According to r²SCAN+rVV10//rev-vdW-DF2, N2_ad → 2 N_ad on Mo(110) (remark: the same calculation in rev-vdW-DF2 missed its lab check) has an activation barrier from the adsorbed reactant of 0.69 eV and an energy of the transition state relative to the gas-phase reactant of -1.11 eV.
According to r2SCAN meta-GGA, Sc,F-codoped polar orthorhombic HfO2 (Pca2₁) with Sc on 6.25% of cation sites and F on 3.12% of anion sites (zero pressure, single Hf30Sc2O62F2 SQS realization, uniform (no nucleation or domain walls) switching through the tetragonal phase) (remark: not checked against measurements) has a switching barrier of 87.3 meV per formula unit, an energy of the reversed state relative to the start, with the dopants left in place of 6.9 meV per formula unit and a spontaneous polarization (half the charge switched along c) of 49.6 μC/cm².
At the PBEsol on rescaled r²SCAN geometries level, an isolated 0.68 nm thick (110) slab of WSi2 [I4/mmm, no. 139] (3-atomic-layer slab, ordered N adsorption on the top side at a coverage of 5.6 × 10¹⁴ atoms/cm²) (remark: this method missed its lab check on elements' work functions) shows a work function (mean of the top and bottom faces) of 4.99 eV.
At the HSE06-D3(BJ)//r²SCAN+rVV10 with a ωB97M-V cluster correction level, the reaction H2(g) + F* → H* + HF(g) (exchange with a surface group; the two bonds swap partners) at a surface Si atom on F-covered Si(111) (1.15 nm² cell) (remark: not checked against measurements) shows an activation barrier (from the adsorbed state) of 2.32 eV, a transition-state energy (relative to the separated reactants) of 2.27 eV and a reverse barrier (from the adsorbed products) of 1.61 eV.
At the scalar-relativistic PBE0 level, the Zn + Br system (two neutral atoms in free space) (lowest potential curve found, separated-atom asymptote set to zero) (remark: not checked against measurements) shows an interaction energy (0.25 Å apart) of 10652.0 eV, an interaction energy (0.3 Å apart) of 6985.8 eV, an interaction energy (0.35 Å apart) of 4616.4 eV, an interaction energy (0.4 Å apart) of 3192.0 eV, an interaction energy (0.45 Å apart) of 2294.7 eV and an interaction energy (0.5 Å apart) of 1672.1 eV.
According to optB88-vdW//r²SCAN+rVV10, the reaction [C4H10O3P]* + Ru(tmm)(CO)3 → [C4H10O3P]Ru(tmm)(CO)2* + CO (Ru(tmm)(CO)3 = tricarbonyl(trimethylenemethane)ruthenium) at a full inhibitor layer of butylphosphonic acid (bound by BuPO3H2 → PC4H10O3* + ½ H2; 5.4 per nm²), less one molecule per cell, on Cu(111) (clean surface) (A = 1.48 nm² per cell) (remark: not checked against measurements; the reference layer relaxed to a lower form) has a reaction energy (from the separated reactants to the separated products) of 3.15 eV.
According to B3LYP-D4/C-PCM with 12 explicit outer waters, aqueous [Zr(C6H6O7)(H2O)5]²⁺ (square antiprismatic, singlet, ligand bound by 1 alcohol O and 2 carboxyl O, protonated at carboxyl O ×2; ligand, in any protonation state: citrate) has a mean bond length from Zr to the ligand's alcohol O of 2.066 Å, a mean bond length from Zr to the ligand's carboxyl O of 2.244 Å, a mean bond length from Zr to water of 2.255 Å, a number of hydrogen bonds donated to the outer waters of 9 and a number of hydrogen bonds accepted from the outer waters of 3.
According to RPBE//rev-vdW-DF2, the Mo3Al (211) surface [Pm-3n, no. 223] (outer planes as cut: Mo2/Mo2/Al2Mo2/Mo2 at depths of 0.0/1.0/1.5/2.0 Å) (remark: not checked against measurements) has a surface energy (at mid-range chemical potentials) of 2.98 J/m2.
At the r2SCAN meta-GGA level, S on Si's site in 4H-SiC [P63mc] (4H polytype, charge -2, on the Si site with 4 C at 1.88 to 1.89 Å) (remark: such values missed their lab check) shows an initial-state C 1s binding-energy shift from the perfect crystal (one atom 2.7 Å from the defect's centre) of -2.31 eV, an initial-state Si 2p binding-energy shift from the perfect crystal (mean over 2 atoms 3.1 Å from the defect's centre, the 3rd highest in value of 3 sorts there) of -0.70 eV, an initial-state Si 2p binding-energy shift from the perfect crystal (one atom 3.1 Å from the defect's centre, the 2nd highest in value of 3 sorts there) of -0.57 eV, an initial-state Si 2p binding-energy shift from the perfect crystal (one atom 3.1 Å from the defect's centre, the highest in value of 3 sorts there) of -0.51 eV, an initial-state C 1s binding-energy shift from the perfect crystal (one atom 3.1 Å from the defect's centre) of -0.62 eV and an initial-state C 1s binding-energy shift from the perfect crystal (mean over 2 atoms 3.2 Å from the defect's centre) of -0.65 eV.
According to scalar-relativistic Hartree-Fock, the Sn + Pt system (two neutral atoms in free space) (lowest state found, head-on (180° c.m. scattering), c.m. energies) (remark: not checked against measurements; lacks spin-orbit coupling, which matters here) has a distance of closest approach (at 1 eV) of 2.047 Å, a distance of closest approach (at 3 eV) of 1.942 Å, a distance of closest approach (at 10 eV) of 1.757 Å, a distance of closest approach (at 30 eV) of 1.542 Å, a distance of closest approach (at 100 eV) of 1.269 Å and a distance of closest approach (at 300 eV) of 1.013 Å.
According to r2SCAN meta-GGA, an O atom (neighbours Zn at 1.90 Å (which has 4 O), Zn at 2.01 Å (4 O), In at 2.09 Å (5 O), In at 2.12 Å (6 O); 3.67 Å from the defect) at an O vacancy holding one H (charge +1; as H on metal; the missing O was bonded to 2 Ga and 2 Zn; nearest metals Zn at 1.7 Å, Ga at 1.7 Å, Ga at 2.3 Å, Zn at 2.6 Å and Zn at 3.6 Å) in non-crystalline InGaZnO4 (remark: not checked against measurements; a learned potential made the glass; without the cell's charged background, about 0.2 eV higher per unit of positive charge; with the core hole its sign may differ) has an initial-state O 1s binding-energy shift (relative to its element's mean in the defect-free film) of -0.25 eV and an initial-state O 1s binding-energy shift (relative to the same atom without the defect) of -0.31 eV.
At the DFT (PBEsol) level, Mg replacing In in InAs (q = -1) (remark: the host's gap nearly or wholly closes in this functional) shows a stretching force constant between Mg and As (the 4 nearest As) of 4.0 eV/Å².
According to r²SCAN + transition-state theory with a kT/h prefactor, threefold-coordinated Si atom bonded to two N and one O, close to the Si2N2O/Si(001) interface (3.4 Å into the amorphous Si2N2O from interface 2, total charge 0, reaction: Si-H + H′2 → Si-H′ + HH′) (remark: one path at one site in one model; not checked against measurements) has a log10 of the zero-point-corrected forward rate per second (at 125 °C) of -17.1, a log10 of the zero-point-corrected forward rate per second (at 400 °C) of -4.6, a log10 of the zero-point-corrected reverse rate per second (at 125 °C) of -17.1 and a log10 of the zero-point-corrected reverse rate per second (at 400 °C) of -4.6.
According to r²SCAN+rVV10, a free-standing (010)-oriented film of polar orthorhombic HfO2 (Pmn21, 5 cation layers thick) (indices in the a, b, c = 3.4, 5.1, 3.8 Å setting, adsorbate-free) (remark: not checked against measurements) has a surface stress along the cell's 5.09 Å edge (positive if tensile) of 1.98 N/m, a surface stress perpendicular to the cell's 5.09 Å edge (positive if tensile) of 1.31 N/m and a magnitude of the shear surface stress along the cell's 5.09 Å edge of 3.15 N/m.
At the rev-vdW-DF2 level, an adlayer of vtms on Al-terminated θ-CuAl2(001) (1.83 nm² cell, vtms: vinyltrimethylsilane, SiC5H12) (remark: not checked against measurements) shows a mean adsorption energy per adsorbate (negative if bound) (0.5 per nm²) of -1.46 eV, a mean adsorption energy per adsorbate (negative if bound) (1.1 per nm²) of -1.50 eV, a mean adsorption energy per adsorbate (negative if bound) (1.6 per nm²) of -1.53 eV, a mean adsorption energy per adsorbate (negative if bound) (2.2 per nm²) of -1.53 eV and a mean adsorption energy per adsorbate (negative if bound) (2.7 per nm²) of -1.49 eV.
At the LC-ωPBE-D3(BJ)/SMD//B3LYP-D4 level, the aqueous cleavage of the Si-N bond of Si(OH)3-NHSiH3 (a cluster model of silicon nitride) by water (helped by NH3) (3 further explicit waters, etchant at 1 mol/L, associative path) (remark: this method missed its lab check) shows a Gibbs energy of the reactant complex relative to the separated reactants (25 °C) of 24.9 kJ/mol, a Gibbs energy of the first transition state relative to the separated reactants (Si-O forms, 25 °C) of 61.7 kJ/mol, a Gibbs energy of the first intermediate relative to the separated reactants (adduct, 25 °C) of 55.4 kJ/mol, a Gibbs energy of the second intermediate relative to the separated reactants (adduct, 25 °C) of 42.0 kJ/mol, a Gibbs energy of the third transition state relative to the separated reactants (H transfer, 25 °C) of 53.6 kJ/mol and a Gibbs energy of the third intermediate relative to the separated reactants (adduct, 25 °C) of 30.5 kJ/mol.
According to ωB97M(2) with measured sublimation enthalpies and rev-vdW-DF2's formation energy of the solid, the reaction Ni(PF3)4(g) + 2 SiH3Cl(g) → NiSi2(s) + 4 PF3(g) + 2 H2(g) + 2 HCl(g) (remark: the same calculation in ωB97M-V missed its lab check) has a reaction enthalpy at 298 K of 3.80 eV.
At the r²SCAN+rVV10//rev-vdW-DF2 level, the reaction CHCHC* → C2H2* + C* on Si-terminated hexagonal MoSi2(10-11) (remark: the same calculation in rev-vdW-DF2 missed its lab check; the saddle has no imaginary mode on a rigid slab; the barrier may be too low, as DFT didn't follow the whole path) shows an activation barrier from the adsorbed reactant of 1.88 eV.
According to PBE0-D3(BJ)/SMD//B3LYP-D4 with no outer waters, the aqueous equilibrium [In(C2O4)2(H2O)2]⁻ + C2O4²⁻ ⇌ [In(C2O4)3]³⁻ + 2 H2O (ligand, in any protonation state: oxalate) (remark: the same calculation in ωB97M-V/SMD missed its lab check; the method's mean absolute error on like measurements is 8.8 log units) has a log10 of the binding constant at 25 °C of 12.8.
At the r²SCAN+rVV10 level, the reaction [C2H3O2]* + Mo(PhEt)2 → [C2H3O2]Mo(PhEt)* + PhEt (Mo(PhEt)2 = bis(ethylbenzene)molybdenum) at a full inhibitor layer of acetic acid (bound by AcOH → C2H3O2* + ½ H2; 5.6 per nm²) on bare TiN(100) slab (A = 1.78 nm² per cell) (remark: not checked against measurements; a spectator ligand has slipped on or left its metal; an unconfirmed saddle) shows a transition-state energy (relative to the separated reactants) of 3.03 eV and an activation barrier (from the adsorbed state) of 3.63 eV.
According to rev-vdW-DF2, SiH2Cl on Co/Si-terminated CoSi(100) in the presence of preadsorbed chlorine (8.5 × 10¹⁴ atoms/cm²) (in-plane cell area 1.17 nm²) (remark: this method missed its lab check on clean surfaces; the surface itself rearranges; the layer rearranges into a higher form than its reference, and a lower one may exist) has a formation energy (against SiH4(g), HCl(g) and H2(g)) of -0.57 eV and a change in adsorption energy from the clean surface (positive if weaker) of 1.71 eV.
At the PBE0-D3(BJ)//ωB97X-D3(BJ) level, the gas-phase dissociative electron attachment e⁻ + TiCl3(OMe) → TiCl3 + OCH3⁻ (remark: not checked against measurements) shows a thermochemical threshold energy at 0 K of 2.50 eV.
According to r2SCAN meta-GGA, an O atom (bonded to 3 In and 1 Ga at 1.92 to 2.42 Å) (the lower in coupling of 2 such) in amorphous In-Ga oxide (In:Ga = 3:1) (defect-free, quenched sample 3) (remark: such values missed their lab check; a learned potential made the glass) has a quadrupole coupling C_Q of ¹⁷O of -2.51 MHz and a field-gradient asymmetry η of 0.82.
At the HSE06 on r²SCAN geometries level, an O atom (neighbours Ga at 1.82 Å (which has 3 O), Ga at 1.83 Å (4 O), Zn at 1.96 Å (4 O); 3.1 Å from the defect) at an O vacancy (charge +1; the missing O was bonded to 2 Ga and 1 Zn; nearest metals Ga at 1.9 Å, Ga at 1.9 Å, Ga at 3.5 Å, Ga at 3.6 Å and Zn at 3.6 Å) in amorphous Ga-Zn oxide (Ga:Zn = 1:1) (remark: not checked against measurements; a learned potential made the glass; the structure isn't a minimum in HSE06; this form is never the stable one in HSE06) shows an isotropic ¹⁷O hyperfine coupling of -34.5 MHz, a principal ¹⁷O hyperfine value (smallest in size) of -23.7 MHz, a principal ¹⁷O hyperfine value (middle in size) of -24.3 MHz and a principal ¹⁷O hyperfine value (largest in size) of -55.4 MHz.
At the transition-state theory on HSE06-D3(BJ)//r²SCAN+rVV10 level, BCl3 adsorbed on amorphous SiO2 with 4.1 OH per nm² (1.45 nm² cell) (remark: not checked against measurements; one patch of a glass that a learned potential made; the slab has a lower form) shows a Arrhenius activation energy of molecular desorption (250 °C) of 0.81 eV, a log10 of the rate constant of molecular desorption in s⁻¹ (150 °C) of 7.6, a log10 of the rate constant of molecular desorption in s⁻¹ (250 °C) of 9.4, a log10 of the rate constant of molecular desorption in s⁻¹ (350 °C) of 10.7 and a log10 of the rate constant of molecular desorption in s⁻¹ (450 °C) of 11.6.
According to HSE06 hybrid DFT, V_O–H complex near the a-Al2O3/a-InGa3Zn2O8 interface (at a depth of 5.2 Å in amorphous Al2O3 from interface 1) (remark: one site in one model; the passivant doesn't stay bonded at the defect) has a net spin moment (charge state +2) of 1 μB, a length of the H atom's shortest bond, to O (charge state +2) of 0.969 Å, an intrinsic atomic orbital (IAO) charge of the H atom (charge state +2) of 0.41 e and a largest Hirshfeld spin of one atom, on Al (charge state +2) of 0.36 μB.
According to ωB97X-D3(BJ), gaseous SnH (name: tin monohydride) has a Hirshfeld charge on the Sn atom of 0.14 e, a Hirshfeld charge on the H atom of -0.14 e, a Hirshfeld spin population on the Sn atom of 0.97 and a Hirshfeld spin population on the H atom of 0.03.
According to PBE0-D3(BJ)//ωB97X-D3(BJ), gaseous NiPr2 (name: diisopropylaminyl radical) (remark: not checked against measurements) has a vertical ionization energy of 8.70 eV, an adiabatic ionization energy (the cation is rearranged) of 5.16 eV, a vertical electron affinity of 0.35 eV and an anion vertical detachment energy of 0.75 eV.
According to ωB97X-D3(BJ), gaseous TaO(NH2) (name: amidooxotantalum) has a Hirshfeld charge on the Ta atom of 0.44 e, a Hirshfeld charge on the O atom of -0.39 e and a Hirshfeld charge on the amido ligand of -0.05 e.
At the LAK on r²SCAN geometries level, an In atom (bonded to 5 O; 3.08 Å from the defect) at interstitial H (charge +1; as a hydroxyl; nearest metals In at 2.5 Å, Zn at 2.7 Å, In at 2.8 Å, Ga at 2.9 Å and In at 3.1 Å) in non-crystalline In–Ga–Zn oxide with [In]:[Ga]:[Zn] = 2:1:2 (remark: such values missed their lab check, which had only other elements; a learned potential made the glass) shows a quadrupole coupling C_Q of ¹¹⁵In of 171 MHz.
At the r²SCAN+rVV10 level, SiH2(NEt2)2 adsorbed on hydroxylated bixbyite Y2O3(111), with 3.1 bridging OH per nm² (adsorbed without dissociation, 0.52/nm²) shows a shortest bond from adsorbate N to surface Y of 2.80 Å, a shortest bond from adsorbate H to surface Y of 2.35 Å, a shortest bond from adsorbate Si to surface O of 1.70 Å, a largest change in Si-N bond length on adsorption of 0.132 Å, a largest change in Si-H bond length on adsorption of 0.093 Å and a largest change in C-N bond length on adsorption of 0.015 Å.
At the r2SCAN meta-GGA level, the (11-24)[1-100] symmetric tilt grain boundary in hcp Zr (remark: this method missed its lab check; a lower structure may exist; may depend on the cell's size) shows a grain boundary energy of 0.494 J/m² and an excess volume per area of 0.17 Å.